Calculated properties

compound	space group	case	method	N(E) within ~0.4 eV of EF [states/eV per atom]
Nb2CuC	P63/mmc	neutral C vacancy, 32-atom cell	optB86b-vdW	0.698
cubic GaMo6Pt	Pm-3, #200	neutral V_Pt center, 32-atom simulation cell	r2SCAN-L	0.783
trigonal Mg3SnZn8	P3m1, #156	neutral Zn_Mg center (next to 3 Mg, 1 Sn and 12 Zn), 36-atom simulation cell	LDA	0.288
tetragonal InMg2PtSr	I4mm, #107	-	WC	0.526